Computed values

monoclinic hafnium oxide, Ca_Hf–Zr_Hf, charge -1, spin 1/2, about C1 symmetry, nucleus: Hf with 7 O at 2.04 to 2.24 Å, 3.2 Å from the atom with the most spin
functional: HSE06
remark: this charge is never the stable one; the isotropic part lacks core polarization
Hf-177 isotropic HFCC: -5.66 MHz
dipolar ¹⁷⁷Hf hyperfine coupling constant T (A∥ = a_iso + 2T): -0.22 MHz

bare Mo(110) surface, band of the B-Cl stretch of Cl bonded to B and Mo (mixed with the symmetric Mo-B stretch of B bonded to two Cl and three Mo; one mode per cell) at the reacting site after the step BCl3 → BCl2* + Cl*, lateral cell size 1.1 nm²
functional: rev-vdW-DF2
remark: not checked against measurements; the product may have lower forms
out-of-plane IR intensity per cell: 21 km/mol